First-principles data

When Li4Sn (space group R-3m) is calculated with DFT-r2SCAN, the plasma energy in r2SCAN is 3.61 eV, the resistivity at 300 K of a square wire 8 nm wide in r2SCAN is 60.0 μΩ cm, the phonon-limited resistivity at 77 K by Ziman's formula is 6.99 μΩ cm, the Drude lifetime of the electrons at 300 K in r2SCAN is 9.4 fs, the rise of the phonon-limited resistivity with temperature at 300 K in r2SCAN is 0.369 % per K and the ratio of the highest to the lowest resistivity by direction in r2SCAN is 1.56. We ran r2SCAN+rVV10 on tetragonal Zn$_3$BeS$_4$ (space group I$\bar{4}$2m) and found that its shear modulus is 42 GPa and its Young's modulus is 108 GPa. We ran DFT-r2SCAN on orthorhombic La$_2$SnO$_5$ (space group Pnma) and found that its density is 6.04 g/cm³, its energy above competing phases is 47 meV/atom and its cohesive energy is 6.20 eV/atom. We ran anisotropic Eliashberg theory in r2SCAN on Zr3AlC4 (space group Pm-3m) and found that its superconducting temperature by anisotropic Eliashberg theory in r2SCAN, with any correction for spin-orbit coupling is 3.3 K. When rhombohedral Co$_3$Te$_8$(01$\bar{1}$2) (space group R$\bar{3}$) is calculated with r2SCAN+rVV10, the work function is 4.8 eV. We ran DFT-HSE06 on monoclinic Na$_2$MnSnS$_4$ (space group P2/m) and found that its calculated band gap is 0.6 eV. As measured, NaSn0.5Mn0.5S2 (alloy, trigonal, R-3m) has a band gap of 0.7 eV. We ran Boltzmann equation in the hybrid HSE06, with Sr's mass set to 137.3 on tetragonal SrCu$_2$O$_2$ (space group I4$_1$/amd) (temperature: 300, mass of: Sr, mass: 137.3) and found that its mean lattice thermal conductivity at 300 K by the Boltzmann equation in HSE06, with one element's mass changed is 1.91 W/(m K), its lattice thermal conductivity in its best direction at 300 K by the Boltzmann equation in HSE06, with one element's mass changed is 1.94 W/(m K), its lattice thermal conductivity in its worst direction at 300 K by the Boltzmann equation in HSE06, with one element's mass changed is 1.90 W/(m K), its ratio of the best direction's lattice thermal conductivity to the worst's at 300 K by the Boltzmann equation in HSE06, with one element's mass changed is 1.02, its mean lattice thermal conductivity with one isotope of each element at 300 K by the Boltzmann equation in HSE06, with one element's mass changed is 1.92 W/(m K) and its mean width of the phonons, as a share of their frequency, at 300 K by the Boltzmann equation in HSE06, with one element's mass changed is 7.61 %. When cubic Y$_3$In$_5$O$_{12}$(100) (space group Ia$\bar{3}$d) is calculated with DFT-r2SCAN (remark: may be polar), the surface energy is 1.6 J/m². When tetragonal SrC$_4$O$_4$ (space group I4/mcm) is calculated with DFT-r2SCAN, the shear modulus is 30 GPa and the Young's modulus is 77 GPa. We ran DFT-r2SCAN on hexagonal TbCd$_3$(0001) (space group P6$_3$/mmc) and found that its surface energy is 0.9 J/m². When monoclinic Sc$_2$SnTe$_4$ (space group C2/m) (temperature: 300, mass of: Sn, mass: 72.6) is calculated with Boltzmann equation in r2SCAN+rVV10, with Sn's mass set to 72.6 (remark: without scattering by electrons), the lattice thermal conductivity along b at 300 K by the Boltzmann equation in r2SCAN, with one element's mass changed is 2.08 W/(m K) and the lattice thermal conductivity along c at 300 K by the Boltzmann equation in r2SCAN, with one element's mass changed is 1.49 W/(m K). When rhombohedral BaZn(CO$_3$)$_2$ (space group R$\bar{3}$) is calculated with r2SCANh, the volume is 12 Å³ per atom. We ran Boltzmann equation in r2SCAN on cubic ordered Sr$_{0.25}$Ca$_{0.75}$O (space group Pm$\bar{3}$m) and found that its mean width of the phonons, as a share of their frequency, at 600 K by the Boltzmann equation in r2SCAN is 8.27 %. When orthorhombic V$_4$BC$_2$ (space group Cmcm) is calculated with DFT-r2SCAN, the magnetic moment is 0.0 μB per atom. We ran r2SCAN+rVV10 on trigonal CuSn$_2$Sb$_3$(01$\bar{1}$3) (space group P3m1) (remark: perhaps lowered by a distortion) and found that its surface energy is 0.5 J/m². We ran DFT-HSE06 on YSc3O6 (space group P21/m) and found that its lattice thermal conductivity along a at 300 K by the Boltzmann equation in HSE06 is 4.62 W/(m K), its lattice thermal conductivity along b at 300 K by the Boltzmann equation in HSE06 is 8.74 W/(m K), its lattice thermal conductivity along c at 300 K by the Boltzmann equation in HSE06 is 5.41 W/(m K), its free path beyond which half of the heat is carried at 300 K by the Boltzmann equation in HSE06 is 15.8 nm, its mean lattice thermal conductivity with one isotope of each element at 300 K by the Boltzmann equation in HSE06 is 6.34 W/(m K) and its share of the heat-carrying phonons' scattering that is by four-phonon collisions at 300 K by the Boltzmann equation in HSE06 is 4.0 %. We ran DFT-HSE06 on orthorhombic Ag$_2$SiO$_3$ (space group Cmc2$_1$) and found that its calculated band gap is 1.7 eV. We ran HSE06, on the structure from r2SCAN, of the electrons alone, at long wavelengths on orthorhombic BaCrF$_5$ (space group P2$_1$2$_1$2$_1$) and found that its birefringence is 0.028 and its refractive index is 1.558. We ran DFT-r2SCAN on orthorhombic NbWB (space group Cmcm) and found that its ratio of the second-greatest to the greatest of the three principal plasma energies is 0.95, its share of sunlight that a flat surface absorbs is 43 %, its transmittance of daylight through a film 200 nm thick is 0.00 %, its plasmonic quality −ε1/ε2 at 555 nm is 0.00, its reflectance at 555 nm is 54 % and its contrast of the reflectance between polarisations at 555 nm is 1 points. When trigonal TlHf$_3$S$_6$ (space group P$\bar{3}$m1) is calculated with DFT-r2SCAN, the magnetic moment is 0.0 μB per atom. When AgZnInSe3 (space group I-42d) is calculated with r2SCAN+rVV10, the formation energy is -0.6 eV per atom. When orthorhombic MnVO$_4$ (space group Cmcm) is calculated with r2SCAN+U+rVV10, the density is 4.05 g/cm³ and the energy above competing phases is 41 meV/atom. When rhombohedral Ba$_3$Lu$_4$O$_9$ (space group R32) is calculated with DFT-r2SCAN, the density is 8.06 g/cm³, the energy above competing phases is 8 meV/atom and the cohesive energy is 6.54 eV/atom. We ran Boltzmann equation in r2SCAN on monoclinic TlCu$_2$Se$_3$ (space group C2/m) (temperature: 300, grain: 20) and found that its mean lattice thermal conductivity at 300 K by the Boltzmann equation in r2SCAN is 0.54 W/(m K), its lattice thermal conductivity in its worst direction at 300 K by the Boltzmann equation in r2SCAN is 0.29 W/(m K), its ratio of the best direction's lattice thermal conductivity to the worst's at 300 K by the Boltzmann equation in r2SCAN is 2.43, its mean width of the phonons, as a share of their frequency, at 300 K by the Boltzmann equation in r2SCAN is 5.70 %, its share of the lattice thermal conductivity that is tunnelling between modes at 300 K by the Boltzmann equation in r2SCAN is 22.14 % and its mean lattice thermal conductivity in r2SCAN at 300 K in grains of 20 nm is 0.387 W/(m K).